First-principles data

LaI2 in I4/mmm | Meep, on r²SCAN | wire-grid extinction ratio at 193 nm: 25.8 dB | wire-grid transmittance at 193 nm: 29 %
Be3MgTe8Zn4 in P1, no. 1 | MPB, on r²SCAN with the gap of HSE06 | least pitch of two waveguides at 633 nm: 614 nm